DFT results

We ran GGA-PBEsol on a Li(K) center in AcCl4K in P4/mmm (1 out of 4) and found that its ΔE_sub is 0.94 eV.
When ordered LaCr2Si1.5Ge0.5C in I4mm is calculated with GGA-PBEsol, the density of states N(E) averaged over approximately EF ± 0.4 eV is 0.728 states/eV per atom, the near-EF spin polarization is 4.56 %, the polycrystalline shear modulus in the Voigt-Reuss-Hill approximation is 121.5 GPa, the VRH Young's modulus is 290.8 GPa, the largest normal-mode wavenumber at the simulation cell's Brillouin-zone center is 661.7 cm⁻¹ and the maximum site-projected spin moment is 0.256 μB.
We ran GAM on the (010) surface of CuPd3Zn in Cmcm (slab thickness = 8.3 Å) and found that its density of states N(E) averaged over approximately EF ± 0.2 eV is 0.438 states/eV per atom.
When ordered La2Ni2GeAs0.5P0.5 in Imm2 is calculated with SevenNet-0 (machine-learned potential), the formation energy per atom is -0.94 eV/atom.
When the (11-20) surface of Zr3NbC2N2 in P-6m2 (6.3 Å film) is calculated with r2SCAN+D3(BJ), the calculated bandgap is 0.00 eV.
When Hf substituting for Ti in Ag2Cu2TiS4 in I-42m (1 in 4) is calculated with r2SCAN+D3(BJ), the calculated width of the largest electronic gap close to EF is 1.820 eV and the calculated highest occupied to lowest unoccupied eigenvalue gap is 1.820 eV.
We ran r²SCAN on the (001) surface of cotunnite-type manganese(II) fluoride in Pnma (slab thickness = 13.7 Å) (remark: not the ground state) and found that its ionization potential is 6.04 eV.
When a neutral P interstitial in LiSrP in P63/mmc (24-atom cell, from the pure elements) is calculated with HSE06 (remark: doubtful: it includes the strain energy of another functional's geometry), the formation energy E_f is 1.78 eV.
When a Li(Sc) center in rock salt scandium monoselenide in Fm-3m (1 out of 16) is calculated with PET-OMat-S (machine-learned potential), the ΔE_sub is -0.40 eV.
When Bi2Co2ScTa in Pmn21 is calculated with SevenNet-0 (machine-learned potential), the min. optical phonon freq. at Γ (imag. as negative) is 51.53 cm⁻¹.
When a Sb(P) center (site 1 of 4) in ordered In0.75Ga0.25P0.5As0.5 in R3m (1 out of 12) is calculated with r²SCAN, the ΔE_sub is 0.61 eV.
We ran GGA-PBEsol on a Si(As) center (next to 2 Ga and 2 In) in ordered In0.75Ga0.25As0.75Sb0.25 in Pmm2 (1 out of 12) (remark: doubtful) and found that its ΔE_sub is 1.11 eV.
When the (100) surface of Ir5Ta in Cmmm (slab thickness = 5.8 Å) is calculated with MACE-MPA-0 (machine-learned potential), the surface energy per unit area is 2.95 J/m2.
When ordered Sn0.2Ge0.8 in I41/a is calculated with r²SCAN, the volume per atom is 25.1 Å³/atom.
When the (10-10) surface of Sc2S3 (scandium(III) sulfide) in R-3c (slab thickness = 3.7 Å) is calculated with HSE06, the surface energy per unit area is 0.45 J/m2.
When a Se(B) center in B3Ir3Ni in R-3 (8.33% Se-doped) is calculated with HSE06, the density of states N(E) averaged over approximately EF ± 0.4 eV is 0.259 states/eV per atom.